Computed values

Q: What does DFT (r2SCAN) give for Rh2Sn (space group Pnma, No. 62) (uniaxial strain ε = +2% along [010])?
A: The longest distance from Sn to its first shell of neighbours is 2.961 Å and the mean transverse strain is -0.769 %.

Q: What does DFT (r2SCAN) give for Al4PAs3 (space group Amm2, No. 38) (-2.4% biaxial strain parallel to (001))?
A: The calculated band gap is 1.42 eV.

Task: estimate the SevenNet-l3i5 (machine-learned potential) result for Sc3Ti2N3O4 (space group I-4m2, No. 119).
Answer: volume 11.4 Å³ per atom

Task: estimate the DFT (PBE) result for NaNCO (space group R3m, No. 160) (+2.4% strain along [0001], no Poisson relaxation).
Answer: lowest optical phonon at the zone centre (negative if imaginary) 103.0 cm⁻¹, mean electronic relative permittivity 2.122, long-wavelength refractive index (mean over directions) 1.457 and birefringence (extraordinary less ordinary index) 0.251
Measurements on unstrained NaNCO (F5_1 type, R3m) find a refractive index of 1.389 (at 589 nm, in the basal plane).

Task: estimate the DFT (PBE) result for Ge3Si (space group P3m1) (-1% uniaxial strain along [0001]) (remark: without LO-TO splitting).
Answer: highest zone-center phonon frequency 388 cm⁻¹

Q: What does DFT (LDA) give for Pt3NiSi4 (space group Pm, No. 6)?
A: The formation energy is -0.68 eV per atom.

Q: What does rVV10 give for Ge2As2Te5 (space group P-3m1) (-1.2% biaxial strain in the (0001) plane) (remark: without LO-TO splitting)?
A: The highest zone-center phonon frequency is 181 cm⁻¹.

Task: estimate the MACE-MPA-0 (machine-learned potential) result for Cd4HgTe5 (space group Imm2, No. 44).
Answer: lowest optical phonon at the zone centre (negative if imaginary) 24.52 cm⁻¹

Q: What does PET-OMat-S (machine-learned potential) give for NiSb (space group P6_3/mmc, No. 194) (wurtzite-type initial configuration)?
A: The formation energy is 0.03 eV per atom.
Experiment gives NiSb (hexagonal, P63/mmc) a formation enthalpy of -66 kJ/mol (298 K).

Task: estimate the DFT (PBEsol) result for Mg5Cd3S8 (space group P222, No. 16) (+1% strain along [100], no Poisson relaxation).
Answer: energy relative to the unstrained cell 0.403 meV/atom and uniaxial stress, positive in tension 0.710 GPa

Q: What does DFT (LDA) give for Ta2Nb4C3 (space group C2/m, No. 12) (C2/m atomic arrangement with 39% mixed pairs)?
A: The density is 10.51 g/cm³, the mean distance to the nearest neighbour is 2.164 Å, the lattice constant a is 11.17 Å, the lattice constant b is 3.088 Å, the lattice constant c is 7.265 Å and the β of the conventional cell is 104.0 °.

Task: estimate the DFT (r2SCAN) result for cubic perovskite BaMoO3 (space group Pm-3m, No. 221).
Answer: bulk modulus 194 GPa